PBEsol ΔSCF on r²SCAN+rVV10 geometries gives an O atom (bonded to H and C, and to Hf of the surface; donating an H bond to F) of intact adsorbed iPrOH on amorphous HfO2 with a surface fluorine density of 6.7 nm⁻² (coverage = 0.84/nm2) (remark: not checked against measurements; one small patch, and a learned potential made the glass; the surface is metastable, as it has a lower form; a bond of the surface opens) a ΔE_B O 1s vs. gas-phase iPrOH O bonded to H and C of 0.47 eV.